Calculated properties

SevenNet-l3i5 (machine-learned potential) predicts that Al2LaO6Y in I-42m, tetragonal has a lowest zone-centre optic mode frequency (negative when imaginary) of -129.6 cm⁻¹.
PET-OMat-S (machine-learned potential) predicts that Co8NbTiW2 in P3m1, trigonal has a lowest zone-centre optic mode frequency (negative when imaginary) of 27.79 cm⁻¹.
PET-OMat-S (machine-learned potential) gives SrPtAs in P63/mmc (-3.6% uniaxial strain along [1-100]) a lowest zone-centre optic mode frequency (negative when imaginary) of 34.40 cm⁻¹.
rVV10 predicts that TiS2 in P63/mmc has a lowest zone-centre optic mode frequency (negative when imaginary) of 24.47 cm⁻¹.
MACE-MPA-0 (machine-learned potential) predicts that Ga3PSb2 in Imm2, orthorhombic has a lowest zone-centre optic mode frequency (negative when imaginary) of 60.03 cm⁻¹.
PBEsol gives NiSn2Zn in P-3m1, trigonal a lowest zone-centre optic mode frequency (negative when imaginary) of 120.0 cm⁻¹.
r2SCAN gives L12 NiPt3 in Pm-3m, cubic (remark: not the ground state) a lowest zone-centre optic mode frequency (negative when imaginary) of 116.4 cm⁻¹.
Measurements on unstrained CdCl2 (R-3m) find a refractive index of 1.85 (at 589 nm, middle principal value). PBE+D3(BJ) gives CdCl2 in R-3m, rhombohedral (+3% (0001) biaxial strain) a lowest zone-centre optic mode frequency (negative when imaginary) of 126.2 cm⁻¹, an average electronic part of the relative permittivity of 3.466, a n∞ (orientational average) of 1.862 and a ne − no of -0.183.
PBEsol gives ordered Si0.25Ge0.75 in P3m1, trigonal a lowest zone-centre optic mode frequency (negative when imaginary) of 53.29 cm⁻¹.
PBEsol predicts that zinc blende GaN (ε_[111] = +0.5%, uniaxial) has a lowest zone-centre optic mode frequency (negative when imaginary) of 529.6 cm⁻¹.
PET-OMat-S (machine-learned potential) predicts that ordered GaP0.25As0.75 in Amm2, orthorhombic (-3% (001) biaxial strain) has a lowest zone-centre optic mode frequency (negative when imaginary) of 48.41 cm⁻¹.
PET-OMat-S (machine-learned potential) gives AuHf2 in I4/mmm, tetragonal a lowest zone-centre optic mode frequency (negative when imaginary) of 71.03 cm⁻¹.
PET-OMAD-S (machine-learned potential) gives GaIn2P3 in Imm2, orthorhombic a lowest zone-centre optic mode frequency (negative when imaginary) of 64.64 cm⁻¹.
MACE-MPA-0 (machine-learned potential) predicts that NiCuAl2 in P4/mmm (+1% biaxial strain in the (100) plane, other dimensions held) has a lowest zone-centre optic mode frequency (negative when imaginary) of 123.8 cm⁻¹.
PBEsol gives MgZnO2 in Pmn21 (at 10 GPa) a lowest zone-centre optic mode frequency (negative when imaginary) of 97.51 cm⁻¹ and an average electronic part of the relative permittivity of 3.668.
LDA predicts that Ca4P2O in I4/mmm (+0.75% biaxial strain in the (110) plane) has a lowest zone-centre optic mode frequency (negative when imaginary) of 100.9 cm⁻¹.
PET-MAD-S 1.6 (machine-learned potential) gives Zr3NbMo2N6 in Cm a lowest zone-centre optic mode frequency (negative when imaginary) of 125.3 cm⁻¹.
PBE+D3 gives InTe in P63/mmc (-3.6% biaxial strain in the (0001) plane) a lowest zone-centre optic mode frequency (negative when imaginary) of 14.29 cm⁻¹.
SevenNet-0 (machine-learned potential) gives HgBe3S4 in Cm a lowest zone-centre optic mode frequency (negative when imaginary) of 48.96 cm⁻¹.
PET-OMAD-S (machine-learned potential) predicts that Al2AsInN2 in Imm2, orthorhombic has a lowest zone-centre optic mode frequency (negative when imaginary) of 96.83 cm⁻¹.
LDA predicts that NbSiC2 in P63mc has a lowest zone-centre optic mode frequency (negative when imaginary) of 69.35 cm⁻¹.
PBEsol predicts that LiPdGa2 in Fm-3m has a lowest zone-centre optic mode frequency (negative when imaginary) of 132.4 cm⁻¹.
rigid-ion Morse (force field) gives BaSr2Zr3O9 in P-3m1 a lowest zone-centre optic mode frequency (negative when imaginary) of 30.68 cm⁻¹.
MEAM (force field) gives Ni5Pd3 in P2/m, monoclinic a lowest zone-centre optic mode frequency (negative when imaginary) of 77.79 cm⁻¹.